| formula | symmetry | case | functional | remark | valence band maximum below the vacuum level [eV] |
|---|---|---|---|---|---|
| SiAsS | P-1 | sheet, 4 layers | HSE06+D3 | doubtful: the cell may not be fully relaxed | 5.68 |
| La2ReO5(100) surface | I4/m | 8.9 Å film | optPBE-vdW | - | 3.16 |
| Zn2TaN3(100) surface | Cmc21 | 14.6 Å film | r2SCAN | - | 5.75 |
| Ca2GeS4(001) surface | Fddd | 11.3 Å film | TM | - | 6.14 |
| CsMo3S3(0001) surface | P63/m | 4.4 Å film | HISS+SOC | - | 4.36 |
| Ba2SrS3 | Immm | (001) surface, 13.2 Å film | vdW-DF3-opt2 | - | 4.00 |
| CsCaI3(10-10) surface | R-3c | 5.0 Å film | r2SCAN | - | 6.65 |
| LaInOSe2 | P4/nmm | (100) surface, 4.1 Å film | r2SCAN | - | 5.49 |
| GdZnAsO(100) surface | P4/nmm | 7.9 Å film | HSEsol | - | 4.05 |
| PbCuF4 | C2/m | (100) surface, 11.7 Å film | optPBE-vdW | - | 6.73 |
| HgZn4SeTe4(010) surface | Cm | 8.6 Å film | HISS | - | 6.04 |
| Sr2TeBr2 | R-3m | nanosheet, 1 layer | HSE06+D3 | - | 6.40 |